Calculated properties

U-Rh-In compound U2Rh2In (space group #127); WC; total magnetic moment per atom 0.52 μB per atom
HfMn2P2, (100) film, about 8 Å thick (on the ordered crystal's own axes), with Cr for the outermost Mn; PBEsol; total magnetic moment per atom 0.37 μB per atom
Fe3Si (space group P63/mmc), (0001) surface, 4.1 Å film; HSEsol; total magnetic moment per atom 2.13 μB per atom
cubic CoO (space group #225); PBEsol (remark: doubtful); total magnetic moment per atom 1.33 μB per atom